rev-vdW-DF2 run on N2O adsorbed on Mo(110) precovered with 1.1 PhMe per nm², simulation cell of 1.75 nm² in the surface plane (remark: an adsorbed state may be short-lived; it may split as it lands) finished: net Bader charge of the adsorbate = -1.48 e, work function change upon adsorption, ΔΦ = 0.18 eV, largest harmonic frequency of the adsorbed species = 1297 cm⁻¹
HSE06 on r2SCAN geometries run on amorphous mixed oxide of indium, gallium and zinc in the atomic proportions 2:1:3, Zn atom (bonded to 4 O at 1.95 to 2.04 Å), quenched structure 6, no defects (remark: such values missed their lab check; a learned potential made the glass) finished: ⁶⁷Zn quadrupolar coupling constant C_Q = 20.3 MHz
DFT-PBEsol run on (0001) surface of β-Si3N4 bearing 6.0 NH2 and 6.0 NH per square nanometer, band of the antisymmetric Hf-N stretch of NH2 bonded to Hf (2 modes per cell) at the reacting site after the step N-HfCl(NH2)2* + NH3 → N-Hf(NH2)3* + HCl (earlier: HfCl4 binds at N-H and loses Cl as HCl, then NH3 replaces the grafted group's Cl with NH2, releasing HCl (twice)), lateral cell size 1.5 nm² (remark: such values missed their lab check in r2SCAN+rVV10; the product may have lower forms; less sure, as it couples to atoms that were held) finished: intensity-weighted average harmonic wavenumber = 506 cm⁻¹
HSE06+D3(BJ) run on an O vacancy with added 2 H near the interface of amorphous Al2O3 on SnO(001), 2.7 Å into the SnO from interface 1 (remark: one site in one model; the passivant doesn't stay bonded at the defect) finished: spin-only total magnetic moment of the supercell, charge state +2 = 0.00 Bohr magnetons
DFT-r2SCAN run on hexagonal Pd2Si (P-62m), self-supporting film (orientation (0001), thickness 1.25 nm), [1-100] transport at 300 K, slab of 7 atomic layers, each face cut at a mixed Pd–Si layer 1.75 Å above the next such layer (remark: not checked against measurements) finished: ballistic conductance divided by width (Gb/W) = 4.04 G₀/nm, ballistic conductance normalised to cross-sectional area = 0.251 ×10¹⁵ S/m², (G_bal/A)/(G_bal/A)_bulk = 0.717, conductivity ratio σ/σ_bulk assuming equal, constant relaxation times = 0.827
r2SCAN + T-matrix and Boltzmann transport run on rhombohedral GaInZnO4 (R3m), Pb_In, modeled as ordered, q = +1 defects at 1E20/cm³, 300 K, single-mode relaxation-time approximation, no phonon scattering by electrons or holes (remark: this method missed its lab check on dopants that give free carriers; the defect's scattering is probably a little low; the real, disordered material conducts heat much less well) finished: ν at 50% cumulative κL = 1.6 THz, phonon mean free path ℓ at which the normalised accumulated κ is 50% = 180 nm
r2SCAN on HSE06 geometries run on sinoite (Si2N2O), (Al_Si–B_Si) defect complex, charge -1, spin 1/2, about C1 symmetry, nucleus: O with 1 B at 1.46 Å and 1 Si at 1.61 Å, 2.42 Å from the atom with the most spin (remark: in a test radical the isotropic part was over 25% off the all-electron value) finished: isotropic ¹⁷O hyperfine constant A_iso = -25.1 MHz, anisotropic ¹⁷O hyperfine coupling constant b (A∥ = a + 2b) = -7.87 MHz
PBEsol on r2SCAN+rVV10 geometries run on a shorted capacitor of polar (Pca21) Hf0.5Zr0.5O2 (111) between Ir(111) electrodes, 6 cation planes thick, ordered alloy, fcc Ir strained to fit the film, abrupt single-domain model, polarization counted from cubic fluorite, with 1 O added for each outermost cation at its top interface, polarized toward the top interface (remark: not checked against measurements; includes any change in the interface's reconstruction) finished: formation energy of the O-rich interface from the stoichiometric one, referenced to O2 at 0 K without correction = -1.75 eV per O added
PBE0-D3(BJ)//ωB97X-D3(BJ) run on gaseous Hf(iPr)(NMe2)3, name: tris(dimethylamido)(isopropyl)hafnium (remark: not checked against measurements) finished: VIE = 7.20 eV, adiabatic ionization potential = 6.76 eV
HISS run on regular As-As bond with 2 added F atoms near the Al2O3/As-terminated In0.5Ga0.5As(001) interface, 1.2 Å below the upper Al2O3/As-terminated In0.5Ga0.5As(001) interface (interface 1), in the In0.5Ga0.5As (remark: one site in one model; the passivant doesn't stay bonded at the defect; the defect moves or rebonds away from this site; includes a wider rearrangement of the stack; not checked against measurements) finished: Eb relative to 2 free F atoms (positive if bound), at fixed charge q = 0 = 9.90 eV, binding energy of 2 F atoms with respect to free atoms, positive for bound, Fermi level at the In0.5Ga0.5As valence-band edge = 9.83 eV, binding energy relative to 2 free F atoms (positive if bound), Fermi level at mid-gap of In0.5Ga0.5As = 9.90 eV, E_bind (positive = bound) referenced to 2 F atoms in vacuum, EF = EC of In0.5Ga0.5As = 9.90 eV
DFT-r2SCAN run on Ar at the Cu(111)/β-Si3N4(0001) coincidence interface, 0.50 nm² of interface per solute atom, surface cell ratio 9:1, relative rotation 0°, residual Si3N4 strain -0.3% / -0.3% (remark: this method missed its lab check; an idealized interface, with no sites tried inside the Si3N4; the conductor would break within itself first; the fracture surfaces are metastable; includes a transfer of charge that parted faces wouldn't have) finished: Rice-Wang change in work of separation per solute atom, solute on the Si3N4 fracture surface (negative if embrittling) = -3.79 eV, ΔW_sep (solute on the Si3N4 fracture surface) = -1.22 J m-2
rev-vdW-DF2 with HSE06 band edges run on monoclinic WO3 (P2_1/c), Cd_W, chemical potentials referenced to the elemental phases (remark: not checked against measurements) finished: defect formation enthalpy with the Fermi energy at midgap = 9.94 eV, thermodynamically stable charge state at EF = E_VBM + Eg/2 = 0.00 e